Computed values

When H atom adsorbed on Ir(111) at a B precoverage of 21.3 nm⁻² (A = 1.03 nm²) is calculated with rev-vdW-DF2 (remark: this method missed its lab check on clean surfaces; the surface itself rearranges; the search may have missed a lower arrangement of the layer), the formation energy (against H2(g)) is -1.00 eV and the change in adsorption energy from the clean surface (positive if weaker) is -0.50 eV. We ran r2SCAN+rVV10//rev-vdW-DF2 on SiH3SiH2 adsorbed on Ru(0001) precovered with 2.5 acac per nm² (1.59 nm² cell, acac: acetylacetonate) (remark: the same calculation in rev-vdW-DF2 missed its lab check on clean surfaces; an adsorbate has partly split) and found that its formation energy (against SiH4(g) and H2(g)) is -4.04 eV. When an interstitial N2 molecule in amorphous InGaZnO4 of low density (5.24 g/cm³) (at a site beside a void where it rests at charge 0 as an N2 molecule, with N bonded to no metal, and N bonded to no metal, Fermi level at the conduction band minimum, against N2 gas) is calculated with DD-PBE0 (remark: a learned potential made the glass; not checked against measurements; without dispersion; one site in one model), the formation energy (charge 0) is 0.00 eV. When Si adatom on Mo(110) is calculated with rev-vdW-DF2 (remark: this method missed its lab check), the formation energy (against SiH4(g) and H2(g)) is -1.16 eV. We ran r2SCAN+rVV10//rev-vdW-DF2 on MoBr2 on Si-terminated tetragonal MoSi2(112) (remark: the same calculation in rev-vdW-DF2 missed its lab check) and found that its formation energy (against Mo(s), HBr(g) and H2(g)) is -3.44 eV. When SiHF2 on the Si-terminated (111) surface of NiSi2 is calculated with optB88-vdW//rev-vdW-DF2 (remark: the same calculation in rev-vdW-DF2 missed its lab check), the formation energy (against HF(g), SiH4(g) and H2(g)) is -3.19 eV. We ran r2SCAN on F on O's site in amorphous In-Ga-Zn oxide (In:Ga:Zn = 2:1:3) (at an O site originally bonded to Ga at 1.87 Å, Zn at 1.97 Å, Zn at 2.02 Å, Zn at 2.20 Å, Fermi level at the conduction band minimum, against ½F2 and ½O2) (remark: a learned potential made the glass; not checked against measurements; one site in one model; in a larger cell the conduction band may take its electrons; includes a lasting rearrangement of the glass) and found that its formation energy (charge -1) is 0.38 eV. When atomic Si adsorbed on Ni/Si-terminated NiSi(010) (axes b < a < c) is calculated with optB88-vdW//rev-vdW-DF2 (remark: the same calculation in rev-vdW-DF2 missed its lab check), the formation energy (against SiH4(g) and H2(g)) is -0.34 eV. When nitrogen substituting for oxygen in amorphous In2O3 (O site, d(In–O) = 2.07, 2.08, 2.14 Å in the defect-free cell, E_F = E_CBM, chemical potentials from ½N2 and ½O2) is calculated with HISS (remark: a learned potential made the glass; not checked against measurements, and a related check on crystals missed; one site in one model), the formation energy (charge +1) is 5.79 eV and the formation energy (charge -1) is 4.43 eV. When Mo((CH3)3CN)(NH3) adsorbed on Mo/N-terminated β-Mo2N(001) is calculated with RPBE//rev-vdW-DF2 (remark: the same calculation in rev-vdW-DF2 missed its lab check), the formation energy (against Mo(s), CH4(g), NH3(g) and H2(g)) is 4.26 eV. We ran rev-vdW-DF2 on SiH on Rh(111) with 7.9 preadsorbed CO per nm² (A = 1.01 nm²) (remark: this method missed its lab check on clean surfaces) and found that its formation energy (against SiH4(g) and H2(g)) is -1.38 eV and its change in adsorption energy from the clean surface (positive if weaker) is 0.47 eV. When F-doped amorphous In-Ga-O (one F_O, In:Ga = 1:1) (O position with first-shell Ga at 1.82, 2.01 Å and In at 2.16, 2.20 Å in the undefected host, E_F at the CB minimum, (1/2)F2 and (1/2)O2 as energy references) is calculated with r2SCAN (remark: a learned potential made the glass; not checked against measurements; one site in one model; in a larger cell the conduction band may take its electrons), the formation energy (charge -1) is 1.08 eV. We ran HSE06 on interstitial O2 in amorphous In-Zn-O (In:Zn = 1:1) (at a site beside a void where it rests at charge 0 as a triplet O2 molecule, with O bonded to Zn at 2.39 Å, and O bonded to Zn at 2.46 Å, Fermi level at the conduction band minimum, against O2 gas) (remark: a learned potential made the glass; not checked against measurements, and a related check on crystals missed; without dispersion; one site in one model) and found that its formation energy (charge 0) is 1.46 eV and its formation energy (charge -1) is 0.84 eV. When Ni(NO) on Ni-terminated delta-Ni2Si(100) (axes b < a < c) is calculated with rev-vdW-DF2 (remark: this method missed its lab check), the formation energy (against Ni(s), NH3(g), H2O(g) and H2(g)) is 2.01 eV. We ran HSE06 on fluorine substituting for oxygen in amorphous indium gallium zinc oxide (In:Ga:Zn = 5:1:6) (mean across sites, E_F at CBM, reservoirs ½F2 and ½O2) (remark: a learned potential made the glass; not checked against measurements; some sites trap no further electrons; some of its traps are shallow in r2SCAN, and may ionise in a larger cell) and found that its formation energy (charge -1) is 0.57 eV. When Al self-adatom on fcc Al(311) (ideal, unreconstructed surface) is calculated with PBEsol (remark: not checked against measurements), the formation energy (against the bulk) is 0.24 eV. We ran optB88-vdW//rev-vdW-DF2 on the CH2CHC adsorbate on Co(0001) (remark: the same calculation in rev-vdW-DF2 missed its lab check) and found that its formation energy (against CH4(g) and H2(g)) is 3.07 eV. We ran DD-PBE0 on fluorine substituting for oxygen in amorphous indium gallium zinc oxide (In:Ga:Zn = 2:1:1) (O site with original O–In bond lengths of 2.10, 2.17, 2.19 and 2.38 Å, E_F at the CBM, referenced to ½F2 and ½O2) (remark: a learned potential made the glass; not checked against measurements; one site in one model) and found that its formation energy (charge +1) is -0.30 eV. When Cl interstitial in amorphous In-Ga-O (In:Ga = 1:2) (averaged over sites, Fermi level at E_C, chemical potential from ½Cl2) is calculated with HSE06 (relaxed in HSE06) (remark: a learned potential made the glass; not checked against measurements), the formation energy (charge -1) is -0.45 eV.